Simulation summary

clean W(110), reaction Y(MeCp)3 → C18H20Y* + H* (by C-H scission; Y(MeCp)3 = tris(methylcyclopentadienyl)yttrium), surface cell area 1.13 nm², p = 10 Pa | transition-state theory on optB88-vdW//r²SCAN+rVV10 (remark: r2SCAN+rVV10 missed its lab check on sticking probabilities; crowded by its periodic images) | decadic logarithm of the reverse reaction rate constant, k in s⁻¹, at 250 °C: 0.9 | base-10 logarithm of the reactive sticking coefficient, 250 °C: 0.0
clean Ru(0001), reaction TiBr4 → TiBr3* + Br* at a full inhibitor layer of aniline (bound by aniline → C6H6N* + ½ H2; 1.9 per nm²), surface cell area 1.57 nm², p = 10 Pa | transition-state theory on rev-vdW-DF2//r²SCAN+rVV10 (remark: not checked against measurements; from a constrained structure, not a true saddle; with estimated vibrations) | decadic logarithm of the reverse reaction rate constant, k in s⁻¹, at 400 °C: 11.6 | base-10 logarithm of the reactive sticking coefficient, 400 °C: 0.0
clean Cu(100), reaction MoCl5 → MoCl4* + Cl* at a full inhibitor layer of (dimethylamino)trimethylsilane (bound by SiMe3(NMe2) → SiC5H14N* + ½ H2; 2.0 per nm²), surface cell area 1.01 nm², p = 10 Pa | transition-state theory on r²SCAN+rVV10 (remark: not checked against measurements; an unconfirmed saddle; with estimated vibrations) | decadic logarithm of the reverse reaction rate constant, k in s⁻¹, at 400 °C: 7.3 | base-10 logarithm of the reactive sticking coefficient, 400 °C: 0.0
bare TiN(100), reaction [C4H9S]* + GaCl3 → Cl* + [C4H9S]GaCl2 at a full inhibitor layer of butanethiol (bound by BuSH → C4H9S* + ½ H2; 5.6 per nm²), 1.78 nm² cell, gas at 10 Pa | transition-state theory on optB88-vdW//r²SCAN+rVV10 (remark: not checked against measurements; from a constrained structure, not a true saddle; in the adsorbed product the ligand only bridges to the surface; other bonds change too; the reference layer relaxed to a lower form; the top may be a constrained point on the way into the layer; with estimated vibrations) | decadic logarithm of the reverse reaction rate constant, k in s⁻¹, at 250 °C: -0.2